Calculated properties

Formula	Symmetry	System	Method	Remark	Result
gas-phase ion-pair formation e⁻ + LaCl2(OEt) → LaCl2⁺ + OEt⁻ + e⁻	-	-	ωB97M-V//ωB97X-D3(BJ)	not checked against measurements	thermochemical threshold energy at 0 K 9.33 eV
HfZrO₄	#7	Fe_Hf, spin-polarized, total moment 5 μB at charge state +1 and 6 μB at charge state 0	DD-r2SCAN	the same atoms are lower as another defect; the spin is unsure	mass-weighted displacement ΔQ between the charge states (+1/0) 2.75 amu^½ Å; largest displacement of an atom between the charge states (+1/0) 0.22 Å
aqueous ScF₂(H₂O)-OSc(OH)₂(H₂O) + H₃PO₄ reaction (Sc–O cleavage, Sc₂O₃ cluster model)	-	3 additional explicit H₂O, etchant at 1 mol L⁻¹, path starting with binding of the new group at the metal center	ωB97M-V/SMD//B3LYP-D4	this method missed its lab check; the metal has fewer neighbors than in many solids, so may react far more easily than its film; the metal may hold too few waters; ωB97M-V's barriers on metals are below measured ones; forms with a further bridge, which can be much lower, were left out	gas-phase electronic part of the Gibbs energy barrier at 25 °C 6.9 kJ/mol; continuum solvation part of the Gibbs energy barrier at 25 °C 34.7 kJ/mol; zero-point part of the Gibbs energy barrier at 25 °C 0.4 kJ/mol; thermal enthalpy part of the Gibbs energy barrier at 25 °C -4.8 kJ/mol; entropic (-TΔS) part of the Gibbs energy barrier at 25 °C 9.1 kJ/mol
gas-phase reaction AlMe2(SiCl3) → AlMe2 + SiCl3	-	-	a collision-limit estimate on ωB97M-V//PBE0-D3(BJ)	not checked against measurements	log10 of an upper bound on the high-pressure rate constant in s⁻¹ (200 °C) -16.5; log10 of an upper bound on the high-pressure rate constant in s⁻¹ (300 °C) -10.3; log10 of an upper bound on the high-pressure rate constant in s⁻¹ (400 °C) -6.0
amorphous In-Ga oxide (In:Ga = 1:5)	-	O atom (bonded to 2 In and 1 Ga; 2.98 Å from the defect) at an O vacancy (charge 0; the missing O was bonded to 1 In and 2 Ga; nearest metals Ga at 1.3 Å, Ga at 1.4 Å, In at 2.6 Å, Ga at 3.3 Å and In at 3.7 Å)	LAK on r2SCAN geometries	such values missed their lab check; a learned potential made the glass	quadrupole coupling C_Q of ¹⁷O 4.47 MHz
AgTaO₃ (perovskite)	-	equilibrium R3̄c lattice, pseudocubic axes a, b, c from shortest to longest	DFT (LDA)	the same calculation in r2SCAN+rVV10 missed its lab check; the soft mode is very sensitive to the pseudopotentials	soft-mode share of the ionic permittivity along a 0.44; soft-mode share of the ionic permittivity along b 0.44
(0001)-oriented β-Si₃N₄ with 6.0 NH₂ and 6.0 NH surface species per nm²	-	band of the symmetric N-H stretch of hydrogen-bonded NH2 bonded to Si (mixed with the N-H stretch of weakly hydrogen-bonded NH bonded to two Si; one mode per cell) at the reacting site after the step N-H* + N-Hf(NH2)3* → (N)2Hf(NH2)2* + NH3 (earlier: HfCl4 binds at N-H and loses Cl as HCl, then NH3 replaces the grafted group's Cl with NH2, releasing HCl (three times)), slab model with a cell area of 1.5 nm²	DFT-PBEsol	not checked against measurements; the product may have lower forms	infrared intensity (per cell, field normal to the surface) 2.6 km/mol
hydroxylated α-Al₂O₃(0001) slab with 15.3 bridging OH per nm² of surface	-	ordered monolayer of the aminosilane C16H34F3NSi (O-H* + R-SiMe2(NMe2) → O-SiMe2R* + HNMe2, R = 12,12,12-trifluorododecyl), 2-molecule cell, 3.41 molecules/nm²	BEEF-vdW on rev-vdW-DF2 geometries	this kind of calculation missed its lab check; such changes were mostly too negative	change in work function on coating (the step in the vacuum level, with no band bending) 2.18 eV
diamond(111)-H, every outermost C atom singly capped by H	-	Cl atom (in ClMoO2; bonded to Mo) of the adsorbed product of the step C-H* + MoO2Cl2 → C-MoO2Cl* + HCl, adsorbed at a surface density of 1.14 × 10¹⁴ per cm²	r2SCAN ΔSCF on r2SCAN+rVV10 geometries	not checked against measurements; the product may have lower forms; less sure, as electrons probably drifted into a level that the hole pulls down	core-level Cl 2p3/2 binding-energy shift (relative to Cl bonded to Mo in gaseous MoO2Cl2) -3.12 eV; final-state (screening) part of the Cl 2p3/2 shift (relative to Cl bonded to Mo in gaseous MoO2Cl2) -1.67 eV
cubic Cu	#225	Co–Co solute pair (both atoms on Cu lattice sites), supercell of 108 sites, pair 4.38 Å apart on sites 4.37 Å apart with 2 host neighbours in common, moments aligned parallel	DFT (r2SCAN)	not checked against measurements; a lower filling of the d orbitals may be missing	energy of another magnetic state above this one (with antiparallel moments) 0.001 eV
wurtzite Al₀.₈₆Sc₀.₁₄N(0001) film sandwiched between two Rh(111) electrodes under short-circuit boundary conditions	-	sharp-interface monodomain model, 8 cation planes, ordered supercell with zigzag minority-cation chains, Rh (fcc, Fm-3m) strained to the film's in-plane cell	r2SCAN+rVV10	this method missed its lab check; includes any change in the interface's bonding	change in the electron barrier on polarization switching (pointing away from the electrode minus toward it) -0.09 eV; effective screening length -0.003 Å
β-Ga₂O₃	-	P_O, at the O site with 3 Ga neighbors (average distance 1.91 Å), spin moment 0 μB in the +1 charge state and 1 μB in the 0 charge state, with the +1 charge state in a metastable structure	HISS	a lower electronic state was found; one charge is never the lowest (negative U); one vibration describes it poorly; the host also self-traps holes; such values missed their lab check	emission width at 0 K (hole capture at charge 0) 0.39 eV
gaseous MeOH	-	name: methanol	binary-encounter-Bethe (BEB) theory on G0W0 levels//ωB97X-D3(BJ)	not checked against measurements	electron-impact ionization rate coefficient (Maxwellian electrons, kT = 2 eV) 5.8e-17 m³/s; electron-impact ionization rate coefficient (Maxwellian electrons, kT = 3 eV) 6e-16 m³/s; electron-impact ionization rate coefficient (Maxwellian electrons, kT = 5 eV) 4.8e-15 m³/s; electron-impact ionization rate coefficient (Maxwellian electrons, kT = 10 eV) 3e-14 m³/s
4H-SiC	#186	nearest-neighbor Mg_Si–V_Si pair, hk configuration on Si sites, total magnetic moment 2 μ_B for q = -2 and 3 μ_B for q = -3	r2SCAN + one-dimensional multiphonon theory with HSE06 coupling	the same atoms are lower as another defect; the spin is unsure; may be a broken-symmetry spin state; the pair isn't bound at some charges; other routes probably dominate; such values missed their lab check badly, and real capture can be far faster	direct multiphonon capture cross-section at 300 K (electron capture at charge -2) 9.3e-23 cm²; direct multiphonon capture cross-section at 300 K (hole capture at charge -3) 4.1e-24 cm²
gas-phase oxygen transfer Ru(cymene) + N2O → RuO(cymene) + N2	-	cymene: p-cymene	ωB97M-V//ωB97X-D3(BJ) (ωB97X-V for some structures)	this method missed its lab check on activation energies; a lower saddle may exist; a far lower saddle may exist	activation enthalpy at 298 K (from separated reactants, singlet path) -20.1 kJ/mol
the reaction MoI4* + SiH3* → MoI3* + SiH3I* on Si-terminated Mo5Si3(110)	-	-	harmonic transition-state theory on r2SCAN+rVV10//rev-vdW-DF2	the same calculation in rev-vdW-DF2 missed its lab check on barriers; only an estimate, as no saddle converged	log10 of the forward rate constant in s⁻¹ (200 °C, per site at unit coverages) 2.9; log10 of the forward rate constant in s⁻¹ (300 °C, per site at unit coverages) 4.5; log10 of the forward rate constant in s⁻¹ (400 °C, per site at unit coverages) 5.7; log10 of the backward rate constant in s⁻¹ (300 °C, per site at unit coverages) -6.7
the reaction SiH3N(CH3)2* → SiH2N(CH3)2* + H* on Si-terminated Mo3Si(110) precovered with 14.8 F per nm²	-	1.35 nm² cell	optB88-vdW//rev-vdW-DF2	the same calculation in rev-vdW-DF2 missed its lab check on clean surfaces' barriers; the surface itself rearranges; the layer rearranges into a lower form than its reference; an adsorbed state may be short-lived; it may split as it lands; counts from the reactant's rearranged layer; the top may be too high, as its layer is in a higher form than the reactant's; may include a further rebuilding of the surface; the saddle is mainly another motion than the bond's breaking	activation barrier from the adsorbed reactant 0.99 eV
amorphous Nb2O5	-	reaction Nb-O + HCl → Nb-Cl + H-O of one molecule with one Nb-O bond, at one 1.9 Å bond picked as typical, with the attacked Nb bonded to 6 O, and the leaving O to 3 Nb at angles of 106° and 131° to the bond, before the molecule comes	r2SCAN+rVV10	a learned potential made the glass	Bader charge of the attacked Nb 2.82 e; Bader charge of the leaving O -1.20 e
elementary step HCOOH* → COOH* + H* on EtCp-covered Mo(110) (2.3 EtCp nm⁻²)	-	periodic surface cell of 1.75 square nanometres	RPBE//rev-vdW-DF2	the barrier may be far too high, as the path may not begin at the reactant's lowest pose	activation barrier from the adsorbed reactant 0.68 eV; reverse activation barrier from the separately adsorbed products 0.62 eV
polar Pca2₁ HfO₂ with cation-site fractions of 6.25% Mg and 6.25% W	-	zero external stress, one Hf₂₈Mg₂W₂O₆₄ SQS supercell, one domain, index 1 for the long axis and 3 for the polar axis, pointing along P relative to fluorite	DFT (LDA)	not checked against measurements	elastic constant C11 393 GPa; elastic constant C22 397 GPa; elastic constant C33 386 GPa; elastic constant C23 132 GPa; elastic constant C13 120 GPa; elastic constant C12 156 GPa
amorphous In-Ga-Zn oxide (In:Ga:Zn = 1:3:6)	-	Zn atom (bonded to 5 O; 3.90 Å from the defect) at an O vacancy holding one H (charge +1; as H on metal; the missing O was bonded to 1 In, 1 Ga and 2 Zn; nearest metals Zn at 1.9 Å, Zn at 2.0 Å, Ga at 2.4 Å, In at 2.4 Å and Zn at 2.9 Å)	LAK on r2SCAN geometries	such values missed their lab check; a learned potential made the glass	quadrupole coupling C_Q of ⁶⁷Zn 17.4 MHz
amorphous In-Ga-Zn oxide (In:Ga:Zn = 5:1:6)	-	O atom (bonded to 2 In and 1 Zn; 3.76 Å from the defect) at interstitial H (charge +1; as a hydroxyl; nearest metals Zn at 2.5 Å, Zn at 2.5 Å, Zn at 2.5 Å, Zn at 2.6 Å and Zn at 2.8 Å)	HSE06 on r2SCAN geometries	such values missed their lab check; a learned potential made the glass; includes a lasting rearrangement of the glass	quadrupole coupling C_Q of ¹⁷O 4.69 MHz
amorphous InGaZnO₄ surface with 6.9 OH groups per nm²	-	band of the bend of OH bonded to Ga and Ti (the lower in wavenumber of 2 such; one mode per cell) at the reacting site after the step O-H* + TiCl4 → O-TiCl3* + HCl, slab model with a cell area of 1.2 nm²	DFT-PBEsol	not checked against measurements; one small patch, and a learned potential made the glass; the product may have lower forms	infrared intensity (per cell, field normal to the surface) 12 km/mol
wurtzite AlN	#186	Au_Al, spin-polarized, total moment 2 μB at charge state 0 and 1 μB at charge state -1	DD-r2SCAN	such values missed their lab check	emission width at 0 K (electron capture at charge 0) 0.43 eV; emission width at 0 K (hole capture at charge -1) 0.41 eV
shorted FeCAP made of (001)-oriented Pca21 HfO₂ and W(110) electrodes	-	8 cation planes thick, bcc W strained to fit the film, abrupt single-domain model, polarization counted from cubic fluorite, with 1/2 O added for each outermost cation at its top interface, polarized toward the top interface	r2SCAN+rVV10	not checked against measurements	out-of-plane electric field in the film (negative if it opposes the polarization) 1.7 MV/cm
In-Ga-Zn oxide (amorphous, 1:2:1 metal atomic ratio)	-	O atom (bonded to 2 Ga and 1 Zn at 1.82 to 1.96 Å), melt-quench model no. 5, without defects	HSE06 on r2SCAN geometries	such values missed their lab check; a learned potential made the glass; the sign means little, as η is near 1	quadrupole coupling C_Q of ¹⁷O -4.43 MHz
amorphous HfO₂ with a surface OH density of 6.7 nm⁻²	-	C atom (bonded to 2 H, N and C; one of 2 alike) of intact adsorbed SiH3(NEt2), adsorbed at a surface density of 0.84 × 10¹⁴ per cm²	r2SCAN+rVV10	one small patch, and a learned potential made the glass	bond length C-H 1.09 Å; bond length C-N 1.49 Å; bond length C-C 1.52 Å; height above the adsorbate-free surface's top heavy atom -0.1 Å
bare W(110) surface	-	band of the symmetric W-O stretch of O bonded to Mo and two W (mixed with the Mo-O stretch of O bonded to Mo and two W; one mode per cell) at the reacting site before the step MoO2Cl* → MoO2* + Cl* (earlier: MoO2Cl2 dissociates at its bond to Cl), slab model with a cell area of 1.1 nm²	r2SCAN+rVV10	not checked against measurements; other bonds also changed, which the equation doesn't show	infrared intensity (per cell, field normal to the surface) 1.4 km/mol
wurtzite GaN	P63mc	Cd on Ga's site next to In on Ga's site, charge +1, spin 1, about C1 symmetry, nucleus: In with 4 N at 2.10 to 2.12 Å, part of the defect, 5.15 Å from the atom with the most spin	r2SCAN on HSE06 geometries	-	quadrupole coupling eQVzz/h of ¹¹⁵In 74.6 MHz; net spin on the atom (in its Voronoi cell) 0.000 electrons
bare Ru(0001)	-	C atom (bonded to H and 2 C, and to Ru of the surface; one of 3 alike) of intact adsorbed ZrCp(NMe2)3, coverage 0.99 per nm²	RPBE ΔSCF on r2SCAN+rVV10 geometries	its lab check passed, but had no case like this; partly dissociated, with a bond stretched by over 18%	core-level C 1s binding energy (from the Fermi level, calibrated to one measured line) 284.21 eV
a-Ga-Zn-O (cation ratio Ga:Zn = 5:1)	-	Ga atom (bonded to 4 O; 3.30 Å from the defect) at interstitial H (charge -1; as H on metal; nearest metals Ga at 1.6 Å, Ga at 2.3 Å, Ga at 2.8 Å, Ga at 2.9 Å and Zn at 3.0 Å)	DFT (r2SCAN)	not checked against measurements; a learned potential made the glass; usually not the lowest form at this charge; without the cell's charged background, about 0.2 eV higher per unit of positive charge; with the core hole its sign may differ	initial-state Ga 1s binding-energy shift (relative to its element's mean in the defect-free film) 0.01 eV; initial-state Ga 1s binding-energy shift (relative to the same atom without the defect) -0.21 eV
trigonal V₂N	#162	Os_V	DFT (r2SCAN)	not checked against measurements	solution energy (against bulk Os and bulk V) 2.56 eV